revTPSS gives O8 Si3 Ti1 (P2/m) (+1% biaxial strain parallel to (001)) (remark: doubtful) a conduction-band effective mass of 1.09 m₀.

GGA-PBEsol gives As1 Ca1 Cd1 (C2/m) a conduction-band effective mass of 0.27 m₀.

GGA-PBEsol predicts that Cd1 O8 P2 Ti1 (C2/m) (remark: doubtful) has a conduction-band effective mass of 2.23 m₀.

GGA-PBEsol predicts that hexagonal CdTe (-1.6% biaxial strain parallel to (10-10)) has a conduction-band effective mass of 0.06 m₀. Experiment gives unstrained CdTe (F-43m) an electron mass of 0.11 m_e (density-of-states).